When Y10Rh3Pd27 (I4/m) is calculated with DFT-PBEsol, the theoretical density is 10.18 g/cc, the signed distance to the hull of all other phases (positive above) is 26 meV atom⁻¹ and the DOS at EF is 0.61 per eV per atom.
We ran DFT (r2SCAN) on Pd4Sb (P-1, triclinic) and found that its theoretical density is 11.27 g/cc, its signed distance to the hull of all other phases (positive above) is 6 meV atom⁻¹, its cohesive energy is 4.14 eV/atom and its DOS at EF is 0.46 per eV per atom.
When La2UO6 (Cc, monoclinic) is calculated with DFT (r2SCAN), the theoretical density is 7.18 g/cc, the signed distance to the hull of all other phases (positive above) is 34 meV atom⁻¹ and the cohesive energy is 7.01 eV/atom.
We ran r²SCAN+rVV10 on ordered InSe0.5S0.5 (P3m1, trigonal) and found that its theoretical density is 4.39 g/cc, its signed distance to the hull of all other phases (positive above) is 159 meV atom⁻¹ and its cohesive energy is 3.29 eV/atom.
We ran DFT (r2SCAN) on Ti2FeNi13Zn8Ga2Al4 (Amm2, orthorhombic) and found that its theoretical density is 7.75 g/cc, its signed distance to the hull of all other phases (positive above) is 33 meV atom⁻¹, its cohesive energy is 3.94 eV/atom and its DOS at EF is 0.52 per eV per atom.
When CaYGa4 (P6/mmm, hexagonal) is calculated with DFT (r2SCAN), the theoretical density is 5.16 g/cc, the signed distance to the hull of all other phases (positive above) is 8 meV atom⁻¹, the cohesive energy is 3.61 eV/atom and the DOS at EF is 0.24 per eV per atom.
We ran r²SCAN+U on chromium niobate (CrNbO4) (Cmmm, orthorhombic) and found that its theoretical density is 5.33 g/cc.
When LiCrVO4 (Imma, orthorhombic) is calculated with r²SCAN+U, the theoretical density is 4.10 g/cc and the signed distance to the hull of all other phases (positive above) is 23 meV atom⁻¹.